Simulation summary

trigonal KLa3NiPtTe3 in P-3m1, #164 / r2SCAN+rVV10 / net spin moment 0.0 μB/atom
Na2LiCuTe2 in P-4m2 / HSEsol / net spin moment 0.0 μB/atom
orthorhombic Ta4WC4 in Pnma, #62 / r2SCAN meta-GGA / net spin moment 0.0 μB/atom
GaCrSiO5 in P-1 / r2SCAN meta-GGA / net spin moment 0.0 μB/atom
NaSbS2 in R3 / r2SCAN meta-GGA / net spin moment 0.0 μB/atom
Ba24RhSb5I30 in C2/m / HSEsol / net spin moment 0.0 μB/atom
ThPt3 in P63/mmc / DFT (PBEsol) / net spin moment 0.0 μB/atom
ZrTaN3 in P63cm / r2SCAN meta-GGA / net spin moment 0.0 μB/atom
FeCoSn4 in I422 / r2SCAN meta-GGA / net spin moment 0.0 μB/atom
K4Li2MgSiAs4 in I-42m / r2SCAN+rVV10 / net spin moment 0.0 μB/atom
Nb2WRe5N12 in Amm2 / r2SCAN meta-GGA / net spin moment 0.0 μB/atom
hexagonal Y5Sn4 in P6_3/mcm, #193 / r2SCAN meta-GGA / net spin moment 0.0 μB/atom
cubic Ni2TiGe in Fm-3m, #225 / r2SCAN meta-GGA / net spin moment 0.0 μB/atom
Ce3Ni3Sb4 in I-43d / r2SCAN+rVV10 / net spin moment 0.0 μB/atom
monoclinic NaBiS2 in P2/c, #13 / r2SCAN+rVV10 / net spin moment 0.0 μB/atom
hexagonal RbSrLa(PO4)2 in P6_4, #172 / DFT (PBEsol) / net spin moment 0.0 μB/atom
cubic Gd4Si3O12 in I-43d, #220 / HSE06 hybrid DFT (remark: the magnetic order is undecided) / net spin moment 0.4 μB/atom
HfTaSe4 in P2/m / r2SCAN+D4 / net spin moment 0.0 μB/atom
orthorhombic K2BaOTe in Imma, #74 / HSE06+D3 / net spin moment 0.0 μB/atom
orthorhombic Fe4AlB6 in Cmmm, #65 / r2SCAN meta-GGA / net spin moment 0.8 μB/atom
tetragonal Ta4HgTe2 in I4/mmm, #139 / r2SCAN meta-GGA / net spin moment 0.0 μB/atom
CsDyZnSe3 in Cmcm / r2SCAN+rVV10 (remark: 4f moments left out) / net spin moment 0.0 μB/atom
orthorhombic PdGaGeIrTe2 in Pca2_1, #29 / rev-vdW-DF2 / net spin moment 0.0 μB/atom
orthorhombic CuVO4 in Imma, #74 / r2SCAN meta-GGA / net spin moment 0.0 μB/atom
hexagonal Ti2Co3Ni3 in P-6m2, #187 / r2SCAN meta-GGA / net spin moment 0.4 μB/atom
CsRbTe2O2F10 in P1 / r2SCAN meta-GGA / net spin moment 0.0 μB/atom
monoclinic OsTe16S7O56 in Pm, #6 / r2SCAN+rVV10 (remark: the magnetic order is undecided) / net spin moment 0.0 μB/atom
tetragonal BaPa2P4 in I-42d, #122 / DFT (PBEsol) / net spin moment 0.0 μB/atom
trigonal Ni11Au6Si in P-3, #147 / r2SCAN meta-GGA (remark: the magnetic order is undecided) / net spin moment 0.4 μB/atom
monoclinic Cr4O5F2 in C2/c, #15 / r2SCAN+U+rVV10 / net spin moment 0.0 μB/atom
monoclinic CuGaSnSeS3 in Pc, #7 / HSE06 hybrid DFT / net spin moment 0.0 μB/atom
Ba4Sc14Zr7C14 in P-3 / r2SCAN meta-GGA (remark: the magnetic order is undecided) / net spin moment 0.0 μB/atom